Computed values

crystal, case, functional, remark, "log10 of the net rate per site in s⁻¹, ignoring competing reactions (150 °C)", "log10 of the net rate per site in s⁻¹, ignoring competing reactions (250 °C)", "log10 of the net rate per site in s⁻¹, ignoring competing reactions (350 °C)", "log10 of the net rate per site in s⁻¹, ignoring competing reactions (450 °C)"
amorphous HfO2 with 6.7 OH per nm², "reaction O-H* + ZnEt2 → O-ZnEt* + C2H6 (ZnEt2 = diethylzinc), 1.19 nm² cell, gas at 10 Pa", transition-state theory on ωB97M-V//r2SCAN+rVV10, r2SCAN+rVV10 missed its lab check on sticking probabilities; one patch of a glass that a learned potential made, 2.4, 1.8, 1.3, 1.0